Simulation summary

Q: What does PET-OMAD-S (machine-learned potential) give for Zn substituting for Cu (site 1 of 3) in AgCu3Al6 in P3m1 (1 in 12)?
A: The substitution energy is 0.96 eV.

Task: estimate the PET-MAD-S 1.6 (machine-learned potential) result for Ga substituting for Si (6-fold site) in Hf2Ni12Si7 in P-3 (1 in 14).
Answer: substitution energy 0.23 eV

Task: estimate the AM05 result for Bi substituting for Si in wadsleyite (Mg2SiO4) in Imma (1 in 4) (remark: doubtful: it includes the strain energy of another functional's geometry).
Answer: substitution energy 7.06 eV

Task: estimate the r²SCAN result for a zinc substitutional on aluminum (5-fold site) in La<sub>2</sub>Pd<sub>4</sub>InAl<sub>3</sub> in No. 21 (1 out of 9).
Answer: substitution energy 0.58 eV

Q: What does r²SCAN give for Si substituting for Ga (next to 12 Ga) in HfGa7 in Fm-3m (1 in 28)?
A: The substitution energy is 0.82 eV.

Task: estimate the PET-OMAD-S (machine-learned potential) result for a silicon substitutional on gallium (site 2 of 3) in La<sub>2</sub>CuGa<sub>4</sub>Al<sub>3</sub> in No. 21 (1 out of 12).
Answer: substitution energy 0.26 eV

Task: estimate the HSE result for a calcium substitutional on silver in chalcopyrite AgInSe<sub>2</sub> in No. 122 (1 out of 8) (remark: doubtful: it includes the strain energy of another functional's geometry).
Answer: substitution energy -2.06 eV

Task: estimate the r²SCAN result for an indium substitutional on aluminum (site 2 of 2) in Hf<sub>4</sub>Nb<sub>2</sub>Al<sub>3</sub>C<sub>3</sub> in No. 15 (1 out of 6).
Answer: substitution energy 0.09 eV

Q: What does optPBE-vdW give for an oxygen substitutional on sulfur in CuHfNS in No. 166 (1 out of 8)?
A: The substitution energy is -1.18 eV.

Q: What does r²SCAN give for a boron substitutional on carbon (next to 6 Zr) in ZrTaCSn in No. 164 (1 out of 8) (remark: doubtful)?
A: The substitution energy is 0.85 eV.

Q: What does PET-OMat-S (machine-learned potential) give for a carbon substitutional on phosphorus in BaIrP in No. 198 (1 out of 16)?
A: The substitution energy is 3.28 eV.

Task: estimate the GGA-PBEsol result for a tin substitutional on magnesium (site 2 of 3) in BaCa<sub>2</sub>Mg<sub>9</sub> in No. 12 (1 out of 27).
Answer: substitution energy -0.91 eV